Simulation summary

r²SCAN gives Zr3PdSi3 (C2/m, #12) a formation enthalpy of -0.98 eV/atom. r²SCAN predicts that cubic perovskite KNiF3 has a formation enthalpy of -2.66 eV/atom. SevenNet-l3i5 (machine-learned potential) predicts that Ti2Nb2CoAl7 (Imm2, #44) has a formation enthalpy of -0.43 eV/atom. r²SCAN predicts that Sr4AuZn3 (Pmm2, #25) has a formation enthalpy of -0.36 eV/atom. BEEF-vdW predicts that RhNi3Ag2 (Amm2) (remark: doubtful: it includes the strain energy of another functional's geometry) has a formation enthalpy of 0.27 eV/atom. SOGGA predicts that C14H14N4Se6 (P-1, #2) (remark: doubtful: it includes the strain energy of another functional's geometry) has a formation enthalpy of 0.06 eV/atom. MACE-MPA-0 (machine-learned potential) predicts that CuAgP2O4 (P1, #1) has a formation enthalpy of -1.35 eV/atom. HSE predicts that Mg2GaVO6 (R3, #146) (remark: doubtful: it includes the strain energy of another functional's geometry) has a formation enthalpy of -2.47 eV/atom. GGA-PBEsol predicts that Hf2NbVN4 (P-1, #2) (P-1 ordering, 80% unlike pairs) has a formation enthalpy of -1.61 eV/atom. rVV10 gives TaMoCo3Al3 (Pmm2, #25) a formation enthalpy of -0.17 eV/atom. DFT-LDA gives Sc2BiSbSe6 (Cm, #8) (remark: doubtful: it includes the strain energy of another functional's geometry) a formation enthalpy of -0.98 eV/atom. r2SCAN+rVV10 gives CS2 (Pbcn, #60) (remark: doubtful: it includes the strain energy of another functional's geometry) a formation enthalpy of 0.20 eV/atom. GGA-PBEsol gives Sr3NiO4 (Pm-3m, #221) (remark: not the ground state) a formation enthalpy of -2.00 eV/atom. r2SCAN+rVV10 predicts that Pb4GeS2Se3 (R-3m, #166) has a formation enthalpy of -0.58 eV/atom. vdW-DF3-opt2 predicts that InNbCN (P-6m2, #187) has a formation enthalpy of 0.07 eV/atom. HSE gives Sn6S2PoTe3 (C2/m, #12) (remark: doubtful: it includes the strain energy of another functional's geometry) a formation enthalpy of -0.24 eV/atom. r²SCAN predicts that Ba6Zn5O15 (R32, #155) has a formation enthalpy of -1.78 eV/atom. SOGGA gives YTiTaO6 (P4_2nm, #102) a formation enthalpy of -3.14 eV/atom. OFR2 gives SnPb3 (Pmmn) (remark: doubtful: it includes the strain energy of another functional's geometry) a formation enthalpy of 0.19 eV/atom. HSE gives Sc2AsS (R-3m) a formation enthalpy of -1.84 eV/atom. HSE gives W4Ag (I4/m) a formation enthalpy of 0.57 eV/atom. r2SCAN+rVV10 predicts that MnZnB (Cmmm, #65) has a formation enthalpy of -0.10 eV/atom. GGA-PBEsol predicts that MoCoSi4 (R-3m, #166) has a formation enthalpy of -0.33 eV/atom. OFR2 gives La2OsIrSi4 (Amm2, #38) a formation enthalpy of -0.86 eV/atom.